{"formula": "AgCrF4", "sg": "P21/c, monoclinic", "xc": "r2SCAN+U", "rms displacement along one axis at 298 K (Ag) [Å]": 0.270, "rms displacement along one axis at 298 K (Cr) [Å]": 0.084, "rms displacement along one axis at 298 K (F) [Å]": 0.125}
{"formula": "La2NI3", "sg": "C2/m, monoclinic", "xc": "r2SCAN+rVV10", "rms displacement along one axis at 298 K (La) [Å]": 0.106, "rms displacement along one axis at 298 K (N) [Å]": 0.115, "rms displacement along one axis at 298 K (I) [Å]": 0.123}
{"formula": "banalsite (Na2BaAl4Si4O16)", "sg": "Iba2, orthorhombic", "xc": "DFT (r2SCAN)", "rms displacement along one axis at 298 K (Na) [Å]": 0.121, "rms displacement along one axis at 298 K (Ba) [Å]": 0.086, "rms displacement along one axis at 298 K (Al) [Å]": 0.074, "rms displacement along one axis at 298 K (Si) [Å]": 0.072, "rms displacement along one axis at 298 K (O) [Å]": 0.097}
{"formula": "Ca2MnN3", "sg": "P-1, triclinic", "xc": "DFT (r2SCAN)", "rms displacement along one axis at 298 K (Ca) [Å]": 0.087, "rms displacement along one axis at 298 K (Mn) [Å]": 0.065, "rms displacement along one axis at 298 K (N) [Å]": 0.090}